Ag2HgSe2 [P21/c] by HSE06 -> calculated E_gap 0.9 eV
CaSbO3 [R3] by r2SCAN -> calculated E_gap 2.8 eV
Ba2SrUO6 [Fm-3m, no. 225] by HSE06 -> calculated E_gap 4.2 eV
Sc6F [P-31m] by r2SCAN -> calculated E_gap 0.0 eV